Sc2W2BC2 (P1) / HSE03 / calculated energy gap: 0.00 eV